## Cs2AgI (space group Fm-3m)
r2SCAN+rVV10 results
D_calc: 4.66 g cm⁻³
E_compound − E_competing phases: 95 meV per atom
cohesion energy: 2.35 eV per atom